When orthorhombic CrHo3B7 in #63 is calculated with r²SCAN, the mean interband ε2 from 800 to 2500 nm is 18.
We ran r²SCAN on orthorhombic NpSi in #63 and found that its largest spin moment within a sphere is 3.70 μB.
We ran r²SCAN on Ti3Fe2Co in P4/mmm and found that its states at the Fermi level is 0.48 per eV per atom.
We ran r2SCAN + spin-orbit coupling on monoclinic AlCs3Te3 in #14 and found that its r2SCAN gap with the coupling is 2.56 eV.
We ran r²SCAN on cubic Rh2AuS4 in #227 and found that its reflectance (450 nm) is 46 %, its reflectance (550 nm) is 43 %, its reflectance (633 nm) is 41 % and its reflectance (650 nm) is 43 %.
When CeAgH2Br8 in P-1 is calculated with r2SCAN+rVV10, the volume is 29 Å³/atom.
We ran r2SCAN+rVV10 on triclinic C14H26Cu2N4O10 in #2 and found that its shear modulus is 10.6 GPa, its Young's modulus is 27.6 GPa, its Poisson ratio is 0.30, its density is 1.82 g/cm³, its hydrostatic bulk modulus is 17.9 GPa and its universal anisotropy index is 4.3.
We ran r2SCAN+rVV10 shifted to the HSE06 gap on trigonal Mn2ZnO8 in #147 and found that its refractive index at 589 nm (across c) is 2.63 and its refractive index at 589 nm (along c) is 2.69.
When hexagonal Zr3N2S in #194 is calculated with r²SCAN, the states at the Fermi level per eV per atom of its element (Zr 4d) is 0.44, the states at the Fermi level per eV per atom of its element (N 2p) is 0.058 and the states at the Fermi level per eV per atom of its element (S 3p) is 0.051.
When triclinic CoSb2F12 in #2 is calculated with r2SCAN+U+rVV10, the electrons per atom (filled shells, Co 3d) is 7.1, the band centre from the valence band top (filled shells, Co 3d) is -1.98 eV, the electrons per atom (filled shells, Sb 5s) is 0.6, the band centre from the valence band top (filled shells, Sb 5s) is -8.61 eV, the electrons per atom (filled shells, Sb 5p) is 0.8 and the band centre from the valence band top (filled shells, Sb 5p) is -5.22 eV.
We ran r²SCAN on triclinic Zn4IrNi7 in #2 and found that its states at the Fermi level is 0.75 per eV per atom.
When orthorhombic In3ZrMg2 in #65 is calculated with r²SCAN, the volume is 22 Å³/atom.